Computed values

## bixbyite In₂O₃, Co diffusing interstitially, path: the lowest for long-range travel, charge +2
r2SCAN results
remark: a rival form or path lies close; the supercell may bias an open shell's anisotropy; a doubtful electronic state; it may have changed its form; not checked against measurements
migration energy at +2% biaxial strain in the (001) plane for the most favorable orientation: 0.558 eV